formula & space group & method & remark & formation energy [eV per atom] \\
\hline
Al3V3N8 & P-6 & DFT (r2SCAN) & doubtful: it includes the strain energy of another functional's geometry & -1.09 \\
CrTaN2 & P4/mmm & MACE-MPA-0 (machine-learned potential) & - & -0.71 \\
TaWGe & P3m1 & LAK & - & 0.38 \\
Mn$_{3}$SnC & P$\bar{4}$m2 & DFT (PBE) & - & -0.04 \\